Calculated properties

Al3Ni2Ru3Ti2 in No. 99, neutral titanium monovacancy (next to 1 Al, 8 Ru and 5 Ti), 40-atom cell, from the pure elements; PBEsol; E_form: 4.28 eV
Ti3VO8 in Immm, neutral O interstitial, 36-atom cell, from the pure elements; PBEsol; E_form: 0.80 eV
Sr2TlSbO6 in R-3, neutral H interstitial, 30-atom cell, from the pure elements; SCAN (remark: doubtful: it includes the strain energy of another functional's geometry); E_form: 0.06 eV
Ba5Pd2Sn in No. 69, neutral palladium monovacancy (site 2 of 2), 32-atom cell, from the pure elements; MS1 (remark: doubtful: it includes the strain energy of another functional's geometry); E_form: 1.23 eV
Ca3InO in No. 221, neutral indium monovacancy, 35-atom cell, from the pure elements; PBEsol; E_form: 1.68 eV
HfS2Se4Sn2, neutral sulfur monovacancy in a sheet, 27-atom cell, from the pure elements; HSE06; E_form: 1.16 eV
CdLi4P2 in No. 166, neutral phosphorus-on-cadmium antisite defect, 28-atom cell, from the pure elements; PBEsol; E_form: 0.36 eV
ZnSnSiO5 in Amm2, neutral Zn-on-Sn antisite, 48-atom cell, from the pure elements; r2SCAN (remark: doubtful: it includes the strain energy of another functional's geometry); E_form: 2.74 eV
Al5BaPd2 in No. 71, neutral interstitial hydrogen atom, 32-atom cell, from the pure elements; r2SCAN; E_form: -0.37 eV
AlC4Ti8 in No. 87, neutral titanium monovacancy (site 2 of 2), 26-atom cell, from the pure elements; MS0 (remark: doubtful: it includes the strain energy of another functional's geometry); E_form: 4.73 eV
ordered W0.75Mo0.25S0.75Te1.25 in No. 1, neutral interstitial hydrogen atom, 24-atom cell, from the pure elements; vdW-DF-cx (remark: doubtful: it includes the strain energy of another functional's geometry); E_form: 0.53 eV
Ge7Mn2Y3 in No. 10, neutral germanium-on-manganese antisite defect, 24-atom cell, from the pure elements; HSE06 (remark: doubtful: it includes the strain energy of another functional's geometry); E_form: -0.03 eV